DFT results

Calculations on interstitial H in amorphous In-Ga-Zn oxide (In:Ga:Zn = 2:3:1) (charge -1, with H bonded to In at 1.80 Å, Zn at 1.85 Å, and 2.54 Å from the nearest O) with r2SCAN (remark: a learned potential made the glass; this method's wavenumbers just missed their lab check) yield a highest harmonic wavenumber of H of 1475 cm⁻¹ and a net charge on H by Bader partitioning of -0.45 e.

With PBEsol (partly with r2SCAN force constants) + T-matrix, we obtain for the O interstitial in wurtzite AlN (uncharged) (remark: not checked against measurements) a resonant frequency of phonon–defect scattering of 4.7 THz.

With PBE0-D3(BJ), we obtain for gaseous V(NtBu)I3 a d_V-N (central atom-ligand bond) of 1.582 angstrom, a d_V-I (central atom-ligand bond) of 2.510 angstrom, an intrinsic atomic orbital partial charge on the central vanadium of 0.86 e and a Bader charge of the central V atom of 1.64 e.

Calculations on a Sb-for-Ge substitution in zinc-blende Ge₀.₅Si₀.₅ with DD-RSH-CAM + a hydrogenic model with r2SCAN's band mass (remark: this method missed its lab check) yield a (+1/0) donor level above the valence band of 0.99 eV and a donor ionization energy (+1/0) of 0.02 eV.

Calculations on an isolated pair of neutral Al and Sr atoms (lowest electronic state found, relative to the separate atoms) with scalar-relativistic CCSD(T) (remark: not checked against measurements) yield an interaction energy ΔE_int at 2 Å of 4.332 eV, an interaction energy ΔE_int at 2.2 Å of 2.309 eV, an interaction energy ΔE_int at 2.4 Å of 1.126 eV, an interaction energy ΔE_int at 2.6 Å of 0.492 eV and an interaction energy ΔE_int at 2.8 Å of 0.098 eV.

With HSE06 (partly with r2SCAN force constants) + T-matrix and Boltzmann transport, we obtain for a Nb-for-In substitution in ZB InP (defect conc. 1E20/cm³, zero charge, 2 unpaired e⁻) (remark: the same calculation in r2SCAN missed its lab check; leaves out scattering by the defect's spin or reorientation; from a small supercell, whose images affect the defect strongly) an average inverse relaxation time for phonon-defect scattering at 0.5 THz of 0.017 ns⁻¹, an average inverse relaxation time for phonon-defect scattering at 1 THz of 0.39 ns⁻¹, an average inverse relaxation time for phonon-defect scattering at 1.5 THz of 3.1 ns⁻¹, an average inverse relaxation time for phonon-defect scattering at 2 THz of 17 ns⁻¹ and an average inverse relaxation time for phonon-defect scattering at 3 THz of 23 ns⁻¹.

With ωB97M-V/SMD//B3LYP-D4 with no outer waters, we obtain for the aqueous conversion of [Ge(H2PO4)2(OH)2(H2O)] (trigonal bipyramidal, singlet, ligand bound by 2 phosphoryl O, protonated at phosphoryl O ×4) to [Ge(H2PO4)2(OH)2] (tetrahedral, singlet, ligand bound by 2 phosphoryl O, protonated at phosphoryl O ×4) (balanced by liquid water; ligand, in any protonation state: phosphate) (remark: not checked against measurements) a ΔG°(25 °C) of -6.3 kJ/mol.

Calculations on Si vacancy in HfSi2 [Cmcm] (the 4c Si site whose nearest neighbor is Si at 2.58 Å) with PBEsol + defect scattering theory (remark: not checked against measurements) yield an average residual resistivity per at.% over crystal directions, dilute limit of 38.5 μΩ cm per at.%.

With rev-vdW-DF2, we obtain for the reaction HCOO* → HCO* + O* on Ru(10-15) (remark: a much lower path may exist) a C-O bond length in the transition state (breaking bond) of 1.72 angstrom, a magnitude of the imaginary vibrational wavenumber at the saddle point, slab kept rigid of 353 cm⁻¹, a Bader charge on the adsorbate in the transition state (net) of -1.11 e and a change in forward activation energy on including zero-point energy of -0.08 eV.

With HSE06 (relaxed in HSE06), we obtain for an O vacancy with one H inside, in amorphous GaZnO (cation ratio Ga:Zn = 5:1) (remark: a learned potential made the glass; not checked against measurements; the RPA puts such levels lower in energy) a σ of ε(+1/-1) over sites of 0.27 eV and a standard deviation over sites of the transition level ε(+1/-1), including any exothermic hop at each charge of 0.22 eV.

Calculations on an O atom (bonded to 1 In and 3 Zn; 3.33 Å from the defect) at an O vacancy holding one H (charge +1; as H on metal; the missing O was bonded to 4 Zn; nearest metals Zn at 1.7 Å, Zn at 2.0 Å, Zn at 2.4 Å, Zn at 2.6 Å and Zn at 3.4 Å) in amorphous In-Zn oxide (In:Zn = 1:3) with HSE06 on r2SCAN geometries (remark: such values missed their lab check; a learned potential made the glass; includes a lasting rearrangement of the glass) yield a nuclear quadrupole coupling constant C_Q of ¹⁷O of 2.77 MHz.

With PBE0-D3(BJ)//ωB97X-D3(BJ), we obtain for ion-pair production in the gas phase (e + ZnHF → ZnH⁺ + F⁻ + e) (remark: not checked against measurements) a thermodynamic energy threshold E_thr at 0 K of 10.01 eV.

With transition-state theory on optB88-vdW//r2SCAN+rVV10, we obtain for the reaction O-H* + MoO2Cl2 → O-MoOCl2(OH)* at a full inhibitor layer of ethanol (bound by EtOH + OH* → C2H5O* + H2O; 4.7 per nm²), less one molecule per cell, on amorphous Ta2O5 with 4.7 OH per nm² (1.27 nm² cell, gas at 10 Pa) (remark: not checked against measurements; one patch of a glass that a learned potential made; the slab has a lower form; with estimated vibrations) a log10 k_fwd (k_fwd in s⁻¹, adsorbed reactant) at 400 °C of 8.5.

With r2SCAN, we obtain for an H atom (of a hydroxyl; nearest O at 0.975 and 2.10 Å; its O has In at 2.15 Å (which has 6 O), Zn at 2.25 Å (5 O), In at 2.31 Å (6 O)) at interstitial H (charge -1; as a hydroxyl; nearest metals Ga at 2.7 Å, In at 2.8 Å, In at 2.8 Å, Zn at 2.9 Å and In at 2.9 Å) in InGaZnO₄ with an amorphous structure (remark: such values missed their lab check, which had only other elements; a learned potential made the glass; it may ionize in a larger cell; metals trap two of the electrons, and in HSE06 such forms are almost never as stable as charge +1) a nuclear quadrupole coupling constant C_Q of ²H of 0.265 MHz and a quadrupolar asymmetry of 0.02.

With r2SCAN+rVV10 + transition-state theory with a kT/h prefactor, we obtain for a Si dangling bond back-bonded to three O atoms near the Si(001)/SiO₂ interface, model 2 (2.6 Å into the amorphous SiO2 from interface 1, total charge 0, reaction: Si• + H2 → Si-H + H) (remark: one path at one site in one model; the products have a lower arrangement; the same calculation in HSE06 missed its lab check) a log10 of the backward rate constant in s⁻¹, including ZPE correction, at 125 °C of 10.7 and a log10 of the backward rate constant in s⁻¹, including ZPE correction, at 400 °C of 11.8.

Calculations on CH₃CHCH* dissociation to CH₃CCH* + H* at the (321) surface of molybdenum with optB88-vdW//rev-vdW-DF2 (remark: the same calculation in rev-vdW-DF2 missed its lab check; no saddle was found on the path) yield an E_max(proposed path) − E(adsorbed reactant) of 0.10 eV.

With r2SCAN ΔSCF, we obtain for a Zn atom (with a share of the trapped electrons; neighbours O at 2.02, 2.03 and 2.22 Å; nearest metal Zn at 2.36 Å; 3.41 Å from the defect) at interstitial H (charge -1; as a hydroxyl; nearest metals Zn at 2.5 Å, Zn at 2.5 Å, Zn at 2.6 Å, Zn at 2.8 Å and Zn at 3.0 Å) in amorphous indium gallium zinc oxide with an atomic ratio of In:Ga:Zn = 1:3:6 (remark: not checked against measurements; a learned potential made the glass; it may ionize in a larger cell; metals trap two of the electrons, and in HSE06 such forms are almost never as stable as charge +1; without the cell's charged background, about 0.2 eV higher per unit of positive charge) an EB(Zn 2p) − ⟨EB(Zn 2p, defect-free film)⟩ of -0.68 eV.

With r2SCAN + one-dimensional multiphonon theory with HSE06 coupling, we obtain for a P-for-Al substitution in α-Al₂O₃ [#167] (M_tot = 1 μ_B at q = -3, M_tot = 0 μ_B at q = -4) (remark: one charge is never the lowest (negative U); an unsure charge correction; the repulsion is overstated; such values missed their lab check badly, and real capture can be far faster) a direct non-radiative multiphonon capture cross-section for electrons at room temperature, defect initially in charge state -3 of 1.1e-23 cm².

Calculations on an isolated Ir adatom on 1 ML pseudomorphic Rh/Ir(111) with RPBE (remark: not checked against measurements; the added element's arrangement is assumed) yield a hopping barrier along the easiest diffusion direction of 0.222 eV.

Calculations on an In atom (bonded to 5 O at 2.08 to 2.29 Å) in amorphous In-Ga oxide (In:Ga = 3:1) (defect-free, quenched sample 1) with r2SCAN (remark: such values missed their lab check, which had only other elements; a learned potential made the glass) yield an indium-115 quadrupolar coupling C_Q of -139 MHz and a quadrupolar asymmetry of 0.56.

With HSE06 (partly with r2SCAN force constants) + T-matrix and Boltzmann transport, we obtain for a Ta-for-Ga substitution in α-Ga₂O₃ (defect charge +2, concentration 1e20 cm⁻³, carrier-phonon scattering not included) (remark: the same calculation in r2SCAN missed its lab check on dopants that give free carriers; the defect's scattering is probably a little low) a κ_lat perpendicular to c at room temperature of 11.6 W/mK and a phonon thermal conductivity parallel to the c-axis at room temperature of 13.0 W/mK.

With PBEsol, we obtain for a single Al adatom on bare β-Mo2N(001) (unreacted with the surface) (remark: the same calculation in r2SCAN+rVV10 missed its lab check) an adatom binding energy Eb, free-atom reference (positive = bound) of 4.16 eV.

With LDA, we obtain for Ba-doped, O-deficient tetragonal HfO₂ (P42/nmc) with Ba on 3.12% of cation sites and compensating vacancies on 1.56% of O sites (in-plane cell vectors of the polar phase's (001) plane scaled by +1% biaxial strain, own orientation of lowest energy, one special quasi-random Hf₃₁BaO₆₃ cell) (remark: the same calculation in r2SCAN+rVV10 missed its lab check; the tetragonal cell is distorted, and is tetragonal only on average) an energy above the polar Pca2_1 film of 71.2 meV per formula unit.

With r2SCAN with semicore states, we obtain for an In atom (bonded to 6 O at 2.07 to 2.35 Å) in amorphous In-Ga-Zn oxide (In:Ga:Zn = 4:2:3) (defect-free, quenched sample 1) (remark: such values missed their lab check, which had only other elements; a learned potential made the glass) an indium-115 quadrupolar coupling C_Q of -307 MHz.